First-principles data

formula, case, method, remark, "electron-capture cross section of the 0 charge state at 300 K, direct multiphonon process [cm²]"
elemental silicon (Si), "nitrogen-carbon pair (N_i–C_i), net spin 1 μB at charge 0 and 0 μB at charge -1", DD-r²SCAN + one-dimensional multiphonon theory with HSE06 coupling, "other routes probably dominate; such values missed their lab check badly, and real capture can be far faster", 6.3e-16